First-principles data

* (110)-oriented zinc-blende GaSb surface: r2SCAN+rVV10 electron affinity χ from a semilocal functional 3.87 eV, ionization energy (IE) calculated with a semilocal XC functional 4.60 eV; vs expt.: electron affinity = 4.06 eV (single crystal, (110) face, photoelectric threshold minus gap), ionisation energy = 4.76 eV (single crystal, (110) face, photoelectric threshold)
* (010)-oriented orthorhombic RbAl7O2N6 surface (space group Cmc2_1, #36): r2SCAN+rVV10 electron affinity χ from a semilocal functional -2.67 eV, ionization energy (IE) calculated with a semilocal XC functional 1.39 eV
* (0001)-oriented trigonal Zn2NiRe2TeO14 surface (space group P-31c, #163): r2SCAN+rVV10 electron affinity χ from a semilocal functional 7.55 eV, ionization energy (IE) calculated with a semilocal XC functional 9.26 eV
* Cu2InBS4 (space group I-4), (101) surface: r2SCAN+rVV10 electron affinity χ from a semilocal functional 3.92 eV, ionization energy (IE) calculated with a semilocal XC functional 5.51 eV
* (100)-oriented orthorhombic Al4Ge3Sb4SiO24 surface (space group Cmm2, #35): r2SCAN+rVV10 electron affinity χ from a semilocal functional 5.36 eV, ionization energy (IE) calculated with a semilocal XC functional 8.25 eV
* (010)-oriented orthorhombic ZnInGa2As3Te surface (space group Pmn2_1, #31): r2SCAN+rVV10 electron affinity χ from a semilocal functional 4.42 eV, ionization energy (IE) calculated with a semilocal XC functional 5.03 eV
* (101)-oriented orthorhombic Cs7SbTe2 surface (space group Immm, #71): r2SCAN+rVV10 electron affinity χ from a semilocal functional 1.03 eV, ionization energy (IE) calculated with a semilocal XC functional 1.67 eV
* Hg2Mo2O7 (space group P-1), (11-1) surface: r2SCAN+rVV10 electron affinity χ from a semilocal functional 5.00 eV, ionization energy (IE) calculated with a semilocal XC functional 7.23 eV
* (001)-oriented orthorhombic RbK2NaMg6Sn2O12 surface (space group Cmcm, #63): r2SCAN+rVV10 electron affinity χ from a semilocal functional -2.84 eV, ionization energy (IE) calculated with a semilocal XC functional 1.28 eV
* (110)-oriented tetragonal CdAs2 surface (space group I4_122, #98): r2SCAN+rVV10 (remark: about 0.7 eV more on a face of like energy) electron affinity χ from a semilocal functional 3.81 eV, ionization energy (IE) calculated with a semilocal XC functional 4.42 eV
* HgBeSe2 (space group I-42d), (110) surface: r2SCAN+rVV10 electron affinity χ from a semilocal functional 4.41 eV, ionization energy (IE) calculated with a semilocal XC functional 5.79 eV
* Zn3BeTe4 (space group P-43m), (110) surface: r2SCAN+rVV10 electron affinity χ from a semilocal functional 3.12 eV, ionization energy (IE) calculated with a semilocal XC functional 5.40 eV
* Ga8BiAs7 (space group F-43m), (110) surface: r2SCAN+rVV10 electron affinity χ from a semilocal functional 4.49 eV, ionization energy (IE) calculated with a semilocal XC functional 4.76 eV
* MgRu3Os3Al2Si7 (space group P-1), (10-1) surface: r2SCAN+rVV10 (remark: about 0.7 eV more on a face of like energy) electron affinity χ from a semilocal functional 3.16 eV, ionization energy (IE) calculated with a semilocal XC functional 3.58 eV
* (001)-oriented tetragonal K2Ba3Hf2O5ClF5 surface (space group P4/nmm, #129): r2SCAN+rVV10 electron affinity χ from a semilocal functional 3.70 eV, ionization energy (IE) calculated with a semilocal XC functional 7.32 eV
* CuIn4SbF20 (space group P-1), (001) surface: r2SCAN+rVV10 electron affinity χ from a semilocal functional 9.52 eV, ionization energy (IE) calculated with a semilocal XC functional 11.11 eV